DFT results

| crystal | space group | method | bulk modulus B [GPa] |
|---|---|---|---|
| Ca2SnSiO4I2 | P-1 | r2SCAN+rVV10 | 33 |
| KCoMn2O6 | C2/m | r2SCAN+U | 71 |